Calculated properties

| crystal | space group | case | method | remark | result |
|---|---|---|---|---|---|
| clean Rh(111) surface | - | surface Rh atom (bonded to 9 Rh, and to O of the adsorbate; 0.1 Å above the adsorbate-free surface's top heavy atom; one of 4 alike) beside reacted H2O2 (split into O (on Rh) and H2O (on Rh)), surface coverage 1.01 nm⁻² | r2SCAN on r2SCAN+rVV10 geometries | other products may be lower | Bader charge of Rh (ground state) 0.15 e; Bader charge of Rh (with the core hole, counting its charge) 0.02 e; range of the initial-state Rh 3d5/2 shifts over the like atoms (highest less lowest) 0.14 eV |
| amorphous InGaZnO_x (In/Ga/Zn molar ratio 4/2/3) | - | In atom (bonded to 5 O; 3.12 Å from the defect) at interstitial H (charge -1; as H on metal; nearest metals Zn at 1.7 Å, In at 2.0 Å, Ga at 2.5 Å, Zn at 3.0 Å and In at 3.1 Å) | r2SCAN meta-GGA | such values missed their lab check, which had only other elements; a learned potential made the glass; usually not the lowest form at this charge; includes a lasting rearrangement of the glass | quadrupole coupling C_Q of ¹¹⁵In 172 MHz; field-gradient asymmetry η 0.33 |
| gas-phase reaction AlH(CH3)I → AlI + CH4 | - | - | RPBE//PBE0-D3(BJ) | not checked against measurements | reaction enthalpy at 298 K 37.3 kJ/mol |
| the gas-phase dissociation NbCl5(AsH3)⁻ → NbCl4(AsH3) + Cl⁻ | - | - | ωB97M-V//ωB97X-D3(BJ) | not checked against measurements | dissociation energy at 0 K 2.44 eV |
| Ti₂Sn₃ | #64 | r2SCAN cell and atomic positions, with b > c > a | r2SCAN + spin-orbit coupling | - | ballistic conductance per area (across the (001) plane) 0.254 ×10¹⁵ S/m²; ballistic conductance per area (across the (100) plane) 0.218 ×10¹⁵ S/m²; ballistic conductance per area (across the (010) plane) 0.154 ×10¹⁵ S/m²; ballistic conductance per area (across the (110) plane) 0.214 ×10¹⁵ S/m²; ballistic conductance per area (across the (101) plane) 0.238 ×10¹⁵ S/m²; ballistic conductance per area (across the (011) plane) 0.251 ×10¹⁵ S/m² |
| the reaction CH2CC* → CHCC* + H* on Ru(10-15) | - | - | harmonic transition-state theory on rev-vdW-DF2 | this method missed its lab check on barriers | log10 of the forward rate constant in s⁻¹ (200 °C) 5.6; log10 of the forward rate constant in s⁻¹ (300 °C) 7.0; log10 of the forward rate constant in s⁻¹ (400 °C) 8.0; log10 of the backward rate constant in s⁻¹ (300 °C, per site at unit coverages) 6.8 |
| NiAl | Pm-3m | step along [1-10] on the (110) surface, unreconstructed, one layer high, from the vicinal (3 3 -1) surface with terraces 8.6 Å wide, lowest-energy edge termination in PBEsol at midway chemical potentials, whose least coordinated atom is Al with 7 neighbours, with 0.5 more Al atoms per period than the crystal and its terraces would have | DFT (PBEsol) | the same calculation in r2SCAN+rVV10 missed its lab check | step formation energy per period (chemical potentials midway between the pure elements' limits) 481 meV; step formation energy per length (chemical potentials midway between the pure elements' limits) 118.8 meV/Å; step formation energy per period (Ni-rich, at pure Ni's chemical potential) 821 meV; step formation energy per period (Al-rich, at pure Al's chemical potential) 141 meV |
| surface reaction cyclo[CCCH₂CH₂CCH(O)CH₂CH₂](ads) → cyclo[CCCH₂CH₂CH(O)CCHCH₂](ads) + H(ads) on Ir(211) | - | - | harmonic transition-state theory on optB88-vdW//rev-vdW-DF2 | the same calculation in rev-vdW-DF2 missed its lab check on barriers | log10 of the forward rate constant in s⁻¹ (200 °C) 8.3; log10 of the forward rate constant in s⁻¹ (300 °C) 9.2; log10 of the forward rate constant in s⁻¹ (400 °C) 9.8; log10 of the backward rate constant in s⁻¹ (300 °C, per site at unit coverages) 3.5 |
| paratellurite (tellurium dioxide) | - | Ta atom occupying a Te lattice site (Ta_Te) | DD-RSH-CAM | this method missed its lab check | highest stable charge 1 e; lowest stable charge -1 e |
| zinc-blende indium phosphide | - | P-Si pair (P_In–Si_In), charge +1, Cs symmetry, local vibrational mode: the 10th highest of 10 found about its light atoms, in a phonon gap | r2SCAN meta-GGA | its lab check passed, but had no case like this; the defect has a further local mode, which wasn't calculated; further local modes may be missing | harmonic wavenumber 184 cm-1 |
| elementary step *SiClF₃ → *SiClF₂ + *F on the Ni/Si-terminated (010) facet of NiSi in the cell setting with b < a < c | - | - | RPBE//rev-vdW-DF2 | the reactant is unbound in this method, so this means little | activation barrier from the adsorbed reactant 1.04 eV |
| P42/nmc-phase HfO₂ (tetragonal) | - | -2% biaxial strain relative to the polar phase's (001) plane, lowest-energy orientation for this phase | DFT-LDA | the same calculation in r2SCAN+rVV10 missed its lab check | energy relative to the polar Pca21 film 60.4 meV per formula unit |
| amorphous SiO2 with 4.1 OH per nm² | - | reaction O-H* + ZrCl4 → O-ZrCl3* + HCl at a full inhibitor layer of (dimethylamino)trimethylsilane (bound by SiMe3(NMe2) + H* → SiC3H9* + C2H7N; 2.8 per nm²), 1.45 nm² cell, gas at 10 Pa | transition-state theory on ωB97M-V//r2SCAN+rVV10 | not checked against measurements; one patch of a glass that a learned potential made; the slab has a lower form; with estimated vibrations | Arrhenius activation energy of the reaction from the adsorbed state (250 °C) 0.94 eV; log10 of the rate constant of the reaction from the adsorbed state in s⁻¹ (250 °C) 2.0; log10 of the reverse rate constant in s⁻¹ (250 °C) 9.7; log10 of the reaction probability per collision (250 °C) -9.2 |
| Ru₂Al₃ | #139 | interstitial C (Cᵢ) | DFT (PBEsol) | not checked against measurements | formation energy relative to that of C's most stable site (extreme Ru-rich limit, where a native defect costs no energy) 0.66 eV; formation energy relative to that of C's most stable site (extreme Al-rich limit, where a native defect costs no energy) 0.00 eV; formation energy relative to that of C's most stable site (chemical potentials midway between their two extremes) 0.00 eV |
| oxygen vacancy in 1:2:1 amorphous In-Ga-Zn oxide (In:Ga:Zn cation ratio) | - | 171-atom supercell, sample 5 | HSE06 (relaxed in HSE06) + transition-state theory with r2SCAN prefactors | a learned potential made the glass; not checked against measurements; corrected for the glass's own relaxation | log10 of the defect's diffusivity in cm²/s (charge +2, at 100 °C) -22.3; log10 of the defect's diffusivity in cm²/s (charge +2, at 200 °C) -17.8; log10 of the defect's diffusivity in cm²/s (charge +2, at 300 °C) -14.9; log10 of the defect's diffusivity in cm²/s (charge +2, at 400 °C) -12.9 |
| amorphous Si3N4 with 4.3 NH2 and 4.3 NH per nm² | - | reaction [C2H2N3]* + MoCl5 → Cl* + [C2H2N3]MoCl4 at a full inhibitor layer of 1,2,4-triazole (bound by triazole + NH2* → C2H2N3* + NH3; 3.4 per nm²), less one molecule per cell,, 1.16 nm² cell | r2SCAN+rVV10 | one patch of a glass that a learned potential made; the slab has a lower form | reacting Mo-N distance at the transition state 3.10 Å; reacting Cl-Si distance at the transition state 2.21 Å; reacting Mo-Cl distance at the transition state 2.56 Å; reacting N-Si distance at the transition state 2.60 Å |
| LiNbO3-type lithium tantalate | - | C atom occupying a Ta lattice site (C_Ta) | r2SCAN meta-GGA | - | Bader charge of the C atom (defect charge +3) 2.33 e; Bader charge of the C atom (defect charge -1) 2.32 e |
| second transition state in the aqueous cleavage of the Si-Si bond of SiH(OSiH3)(SiH3)-SiH3 (a cluster model of silicon's native oxide) by water | - | 3 further explicit waters, in pure water, associative path; at this point: H transfer | ωB97M-V/SMD//B3LYP-D4 | - | Si-Si Wiberg bond order (bond to the leaving group) 0.94; intrinsic atomic orbital charge on the central Si 0.77 e; intrinsic atomic orbital charge on the leaving Si 0.33 e |
| polar Pca2_1 Hf₀.₅Zr₀.₅O₂(001) slab between the (110) faces of two iridium electrodes shorted together | - | 8 cation planes thick, ordered alloy, fcc Ir strained to fit the film, abrupt single-domain model, polarization counted from cubic fluorite, polarized from bottom to top, with one O moved from the film's outermost layer into the electrode at the bottom interface, one per 79 Å², neutral cell | PBEsol with a finer k-mesh on r2SCAN+rVV10 geometries | not checked against measurements; an unfinished lab check has two electrodes in the wrong order | energy to move that O into the electrode 4.63 eV |
| the gas-phase silylation Cu(acac)2 + Si2H6 → Cu(SiH3)(acac) + SiH3OC(CH3)(CHC(CH3)(O)) | - | acac: acetylacetonate | ωB97X-D3(BJ) | - | reaction entropy at 298 K and 1 bar 41.8 J/(mol K); zero-point contribution to the reaction enthalpy 2.7 kJ/mol |
| clean Cu(111) surface | - | HfCl4 adsorbed on a full inhibitor layer of HCOOH (bound by HCOOH → CHO2* + ½ H2; 6.7 per nm²), surface cell area 1.48 nm² | r2SCAN+rVV10 | the inhibitors move aside, over an unknown barrier | shortest distance from the molecule's Cl to the surface's Cu 2.34 Å; shortest distance from the molecule's Hf to an inhibitor's O 2.12 Å; height of the precursor's Hf above the undisturbed layer's top heavy atom 1.7 Å; net Bader charge of the adsorbed molecule 0.01 e |
| clean W(110) vs. a-Si₃N₄ bearing 4.3 NH₂/nm² and 4.3 NH/nm² | - | initial uptake of bis(cyclopentadienyl)dihydridomolybdenum after the inhibitor bis(dimethylamino)dimethylsilane (100 Pa; a full layer wherever it stays), precursor partial pressure 10 Pa | transition-state theory on rev-vdW-DF2//r2SCAN+rVV10 (no better than guessing on published processes) | this method missed its lab check on sticking probabilities; first steps on ideal surfaces, not a film's selectivity; one patch of a glass that a learned potential made; the slab has a lower form; this approach missed its lab check on selectivity; uptake on W(110) may be too high | log10 of the uptake rate on W(110) over that on Si3N4 (150 °C) 10.8; log10 of the uptake rate on W(110) over that on Si3N4 (250 °C) 8.8; log10 of the uptake rate on W(110) over that on Si3N4 (350 °C) 7.4 |
| Fe at the Σ3 (111)[11̄0] symmetric tilt grain boundary of bcc Mo | - | Mo-site substitution at the site of greatest compression, GB area per solute 0.69 nm² | r2SCAN meta-GGA | this method missed its lab check | segregation energy from a substitutional site in bulk Mo (negative if bound) -0.83 eV |
| H-saturated Si₀.₅Ge₀.₅(100)-(2×1) with one H per dimerized surface atom | - | band of the Ge-H stretch of GeH bonded to two Ge and Si (one mode per cell), 1.2 nm² surface cell | DFT (PBEsol) | one random arrangement of the alloy | harmonic wavenumber 2001 cm-1 |
| GaAl₇N₈ | #8 | Co atom occupying an Al lattice site (Co_Al), ordered-alloy cell, site 2a, N coordination number 4, mean interatomic distance to these N atoms 1.90 Å | HSE06 hybrid DFT | - | distance from the Co atom to its nearest neighbour, N (charge +1) 1.88 Å; displacement of the Co atom from the lattice site (charge +1) 0.00 Å; distance from the Co atom to its nearest neighbour, N (charge 0) 1.93 Å; displacement of the Co atom from the lattice site (charge 0) 0.01 Å; distance from the Co atom to its nearest neighbour, N (charge -1) 2.01 Å; displacement of the Co atom from the lattice site (charge -1) 0.02 Å |
| gas-phase dissociative electron attachment e⁻ + MoCp(CO) → Mo(CO)⁻ + Cp | - | - | B2GP-PLYP-D3(BJ)//ωB97X-D3(BJ) | not checked against measurements; a ground state's spin is unsure; spin-contaminated | thermochemical threshold energy at 0 K 3.79 eV |
| 3-cation-layer brookite TiO₂(100) slab in vacuum | - | pristine surface, indexed using lattice parameters 9.2, 5.4 and 5.1 Å | HSE06 on r2SCAN+rVV10 geometries | not checked against measurements | surface energy (mean of both faces) 0.98 J/m2; magnitude of the difference between its faces' vacuum levels 0.18 eV |
| an adlayer of CN on Sc/Si-terminated ScSi(010) (axes c < a < b) | - | 1.16 nm² cell | RPBE//rev-vdW-DF2 | not checked against measurements | mean formation energy per adsorbate (0.9 per nm², against CH4(g), NH3(g) and H2(g)) 1.57 eV; mean formation energy per adsorbate (3.4 per nm², against CH4(g), NH3(g) and H2(g)) 1.70 eV; mean formation energy per adsorbate (4.3 per nm², against CH4(g), NH3(g) and H2(g)) 1.83 eV; mean formation energy per adsorbate (5.2 per nm², against CH4(g), NH3(g) and H2(g)) 1.98 eV; mean formation energy per adsorbate (6.9 per nm², against CH4(g), NH3(g) and H2(g)) 2.36 eV |
| 3C-silicon carbide | - | Pd atom occupying a Si lattice site (Pd_Si), N_defect = 1e20 cm^-3, charge state +2, free-carrier scattering omitted | r2SCAN + T-matrix and Boltzmann transport | this method missed its lab check on dopants that give free carriers; the defect's scattering is probably a little low; may not be converged in the phonon mesh | lattice thermal conductivity at 300 K (free paths limited by boundaries to 20 nm) 29.6 W/(m K); lattice thermal conductivity at 300 K (free paths limited by boundaries to 100 nm) 64.0 W/(m K); lattice thermal conductivity at 300 K (free paths limited by boundaries to 1000 nm) 102 W/(m K) |
| IGZO | #10 | Li-N pair (Li_Zn–N_O), Ga and Zn ordered in rows, charge +1, spin 1/2, on the O site with 2 Ga and 2 Zn at a mean 2.03 Å, about C1 symmetry, nucleus: Zn with 4 O at 1.95 to 2.21 Å, 2.34 Å from the atom with the most spin | HSE06 hybrid DFT | this charge is never the stable one | quadrupole coupling eQVzz/h of ⁶⁷Zn 29.7 MHz; field-gradient asymmetry η 0.13; net spin on the atom (in its Voronoi cell) 0.037 electrons; net s spin on the atom (in its PAW sphere) 0.003 electrons; net p spin on the atom (in its PAW sphere) 0.011 electrons; net d spin on the atom (in its PAW sphere) 0.014 electrons |
| wurtzite indium nitride | - | Y atom occupying an In lattice site (Y_In) | HSE06 hybrid DFT | this method missed its lab check | only stable charge 0.00 e |
| the gas-phase dissociation ZnH(SMe) → ZnH + SMe | - | - | r2SCAN-D4//ωB97X-D3(BJ) | not checked against measurements | bond dissociation energy at 0 K 3.26 eV |